Computed values

formula & case & functional & remark & result \\
\hline
SiH4 adsorbed on Co(0001), with a full layer of H in fcc hollows & coverage 1.19 per nm², intact & r2SCAN+rVV10 & not checked against measurements & ΔE_ads (negative means binding) -0.21 eV \\
Al(CH3)3 adsorbed on Mo(110) precovered with 5.3 Br per nm² & 1.12 nm² cell & optB88-vdW//rev-vdW-DF2 & the same calculation in rev-vdW-DF2 missed its lab check on clean surfaces; the layer rearranges into a higher form than its reference, and a lower one may exist; an adsorbed state may be short-lived & binding energy to the surface (negative if bound) -1.01 eV; shift in adsorption energy vs. the clean surface (positive if weaker) 0.77 eV \\
CF2 adsorbed on bare bixbyite Y2O3(111) & coverage 0.52 per nm², intact & r2SCAN+rVV10 & not checked against measurements; at best metastable, as a reacted form is lower in r2SCAN+rVV10 & ΔE_ads (negative means binding) -2.34 eV \\
Al(NMe2)3 adsorbed on bare α-Al2O3(0001) & coverage 0.73 per nm², intact & r2SCAN+rVV10 & not checked against measurements; partly dissociated, with a bond stretched by over 18%; counts from the monomer, though the vapour can be largely dimers & ΔE_ads (negative means binding) -6.55 eV \\
AlBrCl2 on the Al-terminated (110) surface of Al3Ti & - & r2SCAN+rVV10//rev-vdW-DF2 & the same calculation in rev-vdW-DF2 missed its lab check & binding energy to the surface (negative if bound) -2.19 eV; formation energy referenced to solid Al and gas-phase HBr, HCl and H2 -5.31 eV \\
Al(CH3CH(CH2)CH3)3(ads) on IrAl(110) terminated by a mixed Al/Ir layer & - & r2SCAN+rVV10//rev-vdW-DF2 & the same calculation in rev-vdW-DF2 missed its lab check & binding energy to the surface (negative if bound) -2.09 eV; ΔEf (vs. Al(s), CH4(g), H2(g)) 6.67 eV \\
H2O on amorphous Si3N4 (4.3 NH2 and 4.3 NH per nm²) & coverage 0.86 per nm², intact & HSE06-D3//r2SCAN+rVV10 & not checked against measurements; one small patch, and a learned potential made the glass; the surface is metastable, as it has a lower form & ΔE_ads (negative means binding) -0.76 eV \\
CpH adsorbed on α-cristobalite SiO2(101) with 4.9 single silanols per nm² & coverage 0.61 per nm², intact & ωB97M-V//r2SCAN+rVV10 & the same calculation in r2SCAN+rVV10 missed its lab check & ΔE_ads (negative means binding) -0.55 eV \\